Task: estimate the r²SCAN result for MgPt3Ga2 (P6/mmm, No. 191).
Answer: density of states at the Fermi energy including spin-orbit interaction 0.22 per eV per atom

Task: estimate the r²SCAN result for Ba3ZnIr2O9 (P6_3/mmc, No. 194).
Answer: O 2p PDOS per atom integrated over occupied states 5.1 and barycentre of the filled part of the O 2p band referenced to the valence band edge Ev -3.57 eV